Calculated properties

We ran DFT (LDA) on a manganese substitutional on tantalum (Mn<sub>Ta</sub>) in rock-salt tantalum monocarbide (1/16 substitution) and found that its density of electronic states g(E) within roughly 0.4 eV on either side of the Fermi level is 0.376 states/eV per atom, its electron spin polarization in an energy window around E<sub>F</sub> is 5.65 %, its cell spin magnetic moment is 1.69 Bohr magnetons and its maximum local spin moment is 2.015 Bohr magnetons.
We ran rev-vdW-DF2 on WHfMo2Se8 [Pmm2] and found that its density of electronic states g(E) within roughly 0.4 eV on either side of the Fermi level is 0.328 states/eV per atom and its mixing enthalpy with respect to Pmm2 WMo<sub>3</sub>Se<sub>8</sub> and Pmm2 WHf<sub>3</sub>Se<sub>8</sub> is 38.44 meV atom⁻¹.